Simulation summary

TlLaO3 [No. 185] was studied in hybrid DFT (HSE06), where its theoretical band-gap energy equals 2.43 eV. strontium tellurite [No. 15] was studied in r2SCANh, where its theoretical band-gap energy equals 4.07 eV. ZnMo3Te2Se2 [No. 1] was studied in r2SCANh, where its theoretical band-gap energy equals 1.32 eV. Within rev-vdW-DF2, Pd3Sb2Te2 [No. 166] is found to have a theoretical band-gap energy of 0.00 eV. Within hybrid DFT (HSE06), BeAsP [No. 33] is found to have a theoretical band-gap energy of 1.64 eV. Within hybrid DFT (HSE06), GaNb3S6 [No. 182] is found to have a theoretical band-gap energy of 0.00 eV. HgAl2SnP4 [No. 82] (start: r²SCAN) was studied in GW (G₀W₀@r2SCAN), where its theoretical band-gap energy equals 2.01 eV. CsAu2Cd2 [I4/mmm] was studied in r2SCAN+rVV10, where its theoretical band-gap energy equals 0.00 eV.